Simulation summary

amorphous In-Ga oxide (In:Ga = 3:1), In atom (bonded to 6 O at 2.04 to 2.64 Å), defect-free, quenched sample 6; r2SCAN with semicore states (remark: such values missed their lab check, which had only other elements; a learned potential made the glass); ¹¹⁵In quadrupolar coupling constant C_Q 241 MHz
In-Zn-O in the amorphous phase (In:Zn at. ratio 5:1), In atom (bonded to 6 O; to 5 O without the defect; 3.95 Å from the defect) at an O vacancy with one H 4.1 Å away (charge +1; as H on metal; the missing O was bonded to 4 In; the metals nearest to the vacant site are In at 2.2 Å, In at 2.3 Å, In at 2.5 Å, In at 2.7 Å and Zn at 2.9 Å); HSE06 on r2SCAN geometries (remark: such values missed their lab check, which had only other elements; a learned potential made the glass); ¹¹⁵In quadrupolar coupling constant C_Q 264 MHz
In2O3 in the amorphous phase, In atom (bonded to 6 O at 2.12 to 2.23 Å) (the lower in coupling of 2 such), sample 6, generated by quenching, no defect introduced; LAK on r2SCAN geometries (remark: such values missed their lab check, which had only other elements; a learned potential made the glass; the sign means little, as η is near 1); ¹¹⁵In quadrupolar coupling constant C_Q -120 MHz
amorphous multicomponent oxide with In, Ga and Zn cations in a mole ratio of 1:2:1, In atom (bonded to 6 O; to 5 O without the defect; 3.60 Å from the defect) at an O vacancy holding one H (charge +1; as H on metal; the missing O was bonded to 1 In and 2 Ga; nearest metals Ga at 1.9 Å, In at 2.1 Å, Ga at 2.4 Å, Zn at 2.8 Å and In at 3.6 Å); r2SCAN meta-GGA (remark: such values missed their lab check, which had only other elements; a learned potential made the glass); ¹¹⁵In quadrupolar coupling constant C_Q 344 MHz; EFG asymmetry parameter η 0.21
amorphous multicomponent oxide with In, Ga and Zn cations in a mole ratio of 5:1:6, In atom (bonded to 5 O; to 6 O without the defect; 3.39 Å from the defect) at interstitial H (charge +1; as a hydroxyl; nearest metals In at 2.6 Å, Zn at 2.7 Å, In at 2.8 Å, In at 2.8 Å and Ga at 2.9 Å); HSE06 on r2SCAN geometries (remark: such values missed their lab check, which had only other elements; a learned potential made the glass); ¹¹⁵In quadrupolar coupling constant C_Q 226 MHz
In-Ga-O in the amorphous phase (In:Ga at. ratio 1:2), In atom (with a share of the trapped electrons; neighbours O at 2.09, 2.14 and 2.22 Å; nearest metal In at 2.83 Å; 1.82 Å from the defect) at an O vacancy holding one H (charge -1; as H on metal; the missing O was bonded to 2 In and 2 Ga; nearest metals In at 1.8 Å, Ga at 2.0 Å, In at 2.1 Å, Ga at 2.5 Å and Ga at 3.7 Å); r2SCAN meta-GGA (remark: such values missed their lab check, which had only other elements; a learned potential made the glass; metals trap two of the electrons, and in HSE06 such forms are almost never as stable as charge +1); ¹¹⁵In quadrupolar coupling constant C_Q -304 MHz; EFG asymmetry parameter η 0.89
amorphous multicomponent oxide with In, Ga and Zn cations in a mole ratio of 3:2:1, In atom (bonded to 6 O at 2.07 to 2.48 Å), sample 5, generated by quenching, no defect introduced; LAK on r2SCAN geometries (remark: such values missed their lab check, which had only other elements; a learned potential made the glass); ¹¹⁵In quadrupolar coupling constant C_Q 280 MHz
In-Zn-O in the amorphous phase (In:Zn at. ratio 2:1), In atom (bonded to 6 O at 2.04 to 2.39 Å), sample 3, generated by quenching, no defect introduced; r2SCAN with semicore states (remark: such values missed their lab check, which had only other elements; a learned potential made the glass); ¹¹⁵In quadrupolar coupling constant C_Q -232 MHz